DFT results

DFT-r2SCAN gives Al2CS in P-4m2, No. 115 (at 6 GPa) a lattice constant a of 3.390 Å, a lattice constant c of 5.048 Å, a density of 2.806 g/cm³, a mean distance to the nearest neighbour of 2.036 Å, a shortest distance from C to its first shell of neighbours of 1.945 Å and a longest distance from C to its first shell of neighbours of 1.945 Å. DFT (LDA) gives Zr4AlN3 in Pm-3m, No. 221 an energy of formation of -1.2 eV per atom. PET-OMAD-S (machine-learned potential) gives Sc4AsTe3 in Cmmm, No. 65 (remark: without LO-TO splitting) a top optical phonon of 251 cm⁻¹. DFT-r2SCAN predicts that SrGaAs in P3m1 has an energy of formation of -0.8 eV per atom. DFT-HSE06 predicts that SrRu2GeAs in I4mm (+3% biaxial strain in the (001) plane, other dimensions held) has a lowest optical phonon at the zone centre (negative if imaginary) of 102.8 cm⁻¹. HSE12s predicts that MgTiPtCu in F-43m, No. 216 (on the lattice of MgTiPtPd) has a calculated band gap of 0.0 eV. r²SCANh predicts that InAsO4 in I41/a has a volume of 11 Å³ per atom. DFT-r2SCAN predicts that CdZnHg2Se3Te in Cm has a volume of 29 Å³ per atom. DFT-r2SCAN gives B2 RhZn (remark: without LO-TO splitting) a top optical phonon of 228 cm⁻¹. r²SCANh gives Rb2CdO2 in Ibam, No. 72 a volume of 21 Å³ per atom. DFT-PBEsol gives LaCu2Zn2 in I4/mmm, No. 139 (+1% biaxial strain in the (110) plane) (remark: without LO-TO splitting) a top optical phonon of 198 cm⁻¹. SOGGA11 gives Ga7PSb6 in I-4m2, No. 119 an energy of formation of 0.0 eV per atom. DFT-HSE06 gives TiW2Ru in Immm, No. 71 a volume of 15 Å³ per atom. PET-OMat-S (machine-learned potential) gives HfTaSi in Ima2, No. 46 a bulk modulus of 170 GPa. B3LYP gives Sr3S2Se in P-3m1, No. 164 a calculated band gap of 3.7 eV. PET-OMAD-S (machine-learned potential) predicts that ordered YSb0.5As0.5 in P4/mmm, No. 123 has a bulk modulus of 76 GPa. DFT-PBEsol predicts that W2MoSi in P4_2/mmc, No. 131 has an elastic constant C33 of 533.2 GPa, an elastic constant C44 of 126.0 GPa, a Poisson's ratio (Hill average) of 0.283, a longitudinal speed of sound in a polycrystal of 5.864 km/s, a transverse speed of sound in a polycrystal of 3.227 km/s and an elastic Debye temperature of 438.2 K. rVV10 gives Ge2TeSe4S2 in C2, No. 5 (-3% uniaxial strain along [010]) a lowest optical phonon at the zone centre (negative if imaginary) of 52.72 cm⁻¹. PET-MAD-S 1.6 (machine-learned potential) gives chalcopyrite Ga0.5Al0.5As an energy relative to the P-4m2 structure of 1.88 meV/atom. DFT-PBEsol gives BeCd3Se4 in P-43m, No. 215 (remark: doubtful) a mean electronic relative permittivity of 7.382 and a long-wavelength refractive index (mean over directions) of 2.717. DFT-r2SCAN predicts that BaP2O6 in P-31m has an energy of formation of -2.5 eV per atom. DFT-PBEsol predicts that K2MnI5Br in I4mm, No. 107 has a density of states within about 0.2 eV of the Fermi level of 0.273 states/eV per atom, a spin polarisation near the Fermi level of 22.58 % and a largest spin moment on one atom of 3.162 μB. DFT-PBEsol predicts that cobalt phosphoselenide in P2_13, No. 198 (on the lattice of RhPSe) (remark: without LO-TO splitting) has a top optical phonon of 338 cm⁻¹. DFT-PBEsol predicts that BaRuAs in P4/nmm, No. 129 has a bulk modulus of 30 GPa. SOGGA11 predicts that Mg3SSe2 in Immm, No. 71 (-1% biaxial strain in the (001) plane) has a volume of 19 Å³ per atom. DFT-r2SCAN gives Mg3SnS2Te2 in P3m1, No. 156 (at 6 GPa) a calculated band gap of 0.6 eV. DFT-PBEsol predicts that NaB2NbO6 in R-3, No. 148 has a mean electron mass of 1.27 electron masses. vdW-DF3-opt1 predicts that SrBaAgBi in F-43m, No. 216 has a volume of 33 Å³ per atom. DFT-PBEsol gives MgBe2Zn2Te5 in R3m (remark: doubtful) a lattice thermal conductivity along the c axis at 300 K of 5.527 W/(m K). DFT-PBEsol gives CdSnSiO5 in C2/c, No. 15 (at 8 GPa) a calculated smallest direct gap of 2.691 eV. optB88-vdW predicts that Pb4SSe2Te in R3m (remark: doubtful) has a mean electron mass of 0.14 electron masses. DFT-PBEsol predicts that CaPdAu4 in F-43m, No. 216 has a bulk modulus of 127 GPa.